Calculated properties

an isolated Si⁰–Xe⁰ atom pair (lowest electronic state found, relative to the separated-atom limit) was studied in scalar-relativistic PBE0 (remark: not checked against measurements), where its interatomic potential energy U(r) at r = 1.2 Å equals 72.60 eV, its interatomic potential energy U(r) at r = 1.3 Å equals 51.39 eV, its interatomic potential energy U(r) at r = 1.4 Å equals 36.04 eV, its interatomic potential energy U(r) at r = 1.5 Å equals 25.03 eV, its interatomic potential energy U(r) at r = 1.6 Å equals 17.24 eV and its interatomic potential energy U(r) at r = 1.8 Å equals 8.001 eV.
Within r2SCAN, hydrogen replacing nitrogen in tantalum(V) nitride (Ta3N5) (space group #63) (site 8f (3 × Ta, mean bond length 2.01 Å)) is found to have a closest hydrogen–tantalum distance, charge state +2 of 2.07 Å and an off-centre displacement of the H atom at charge +2 of 0.11 Å.
Within ωB97M-V//r2SCAN+rVV10, the etch step (*NH)2(*O)SiF + H2O(g) → (*NH)(*O)SiF(OH) + *NH2 (H2O breaking the Si-N back bond; NH in place of two of the site's O neighbours) on hydroxylated α-cristobalite SiO2(101) with 4.9 single silanols per nm² (cell area 1.63 nm²) (remark: r2SCAN+rVV10 missed its lab check on barriers) is found to have an intrinsic barrier from the adsorbed state of 1.50 eV, an apparent activation barrier relative to the separated reactants of 0.90 eV and a barrier for the reverse step, starting from an intermediate of 1.01 eV.
Lithium replacing titanium in C54 titanium disilicide was studied in RPBE (remark: not checked against measurements), where its relaxation volume ΔV_rel equals 0.8 Å^3, its rate of change of formation energy with (001) in-plane biaxial tensile strain equals 20 meV/% and its formation energy change per unit tensile strain under [100] uniaxial stress equals 27 meV/%.